First-principles data

Mg3MnNi2 [Fd-3m] by r2SCAN => shortest Mn–Ni distance 2.46 Å, shortest Mg–Ni distance 2.78 Å
Na4GaNp3S8 [R-3m] by r2SCAN => shortest Ga–S distance 2.63 Å, shortest Np–S distance 2.78 Å, shortest Na–S distance 2.90 Å